PET-OMAD-S+D3(BJ) (machine-learned potential) gives CaMgCl4 (C2/m) a polycrystalline shear modulus in the Voigt-Reuss-Hill approximation of 12.82 GPa and a Young's modulus (Voigt–Reuss–Hill average) of 32.51 GPa.